Compound	Space group	System	Theory	Remark	Result
tetragonal Ba2ScBiN6	P4/mmm	+2.4% strain applied along the [110] axis	HISS	-	near-Fermi-level density of states (DOS, window half-width ≈ 0.2 eV) 0.533 states/eV per atom; total energy per atom referenced to zero strain -2.838 meV per atom; applied uniaxial stress (σ > 0 for tension) -1.212 GPa
rhombohedral CaGe2P2	R-3m	-	DFT-LDA	-	near-Fermi-level density of states (DOS, window half-width ≈ 0.2 eV) 0.092 states/eV per atom
trigonal HgAsP	P3m1	-	vdW-DF3-opt1	-	near-Fermi-level density of states (DOS, window half-width ≈ 0.2 eV) 0.064 states/eV per atom; polycrystalline shear modulus in the Voigt-Reuss-Hill approximation 11.27 GPa; Hill Young's modulus E_H 29.03 GPa; C11 90.43 GPa; C12 19.96 GPa; C13 14.61 GPa
Cr3C2	Cmcm	-	HSE12	-	near-Fermi-level density of states (DOS, window half-width ≈ 0.2 eV) 0.335 states/eV per atom
tetragonal U2BiN2	I4/mmm	-	WC	-	near-Fermi-level density of states (DOS, window half-width ≈ 0.2 eV) 1.600 states/eV per atom; spin polarization near the Fermi level 96.29 %; largest atomic spin magnetic moment 1.364 Bohr magnetons
monoclinic PdAu2F5	C2/m	-1% strain applied along the [100] axis	DFT-LDA	doubtful	near-Fermi-level density of states (DOS, window half-width ≈ 0.2 eV) 0.312 states/eV per atom
rhombohedral Nb2Co3Cu	R-3m	(10-10)-plane biaxial strain: -1%	MVS	-	near-Fermi-level density of states (DOS, window half-width ≈ 0.2 eV) 1.299 states/eV per atom
trigonal Ni3Zn2Sn	P-3m1	+2.4% [11-20]/[0001] shear strain	DFT-LDA	-	near-Fermi-level density of states (DOS, window half-width ≈ 0.2 eV) 0.508 states/eV per atom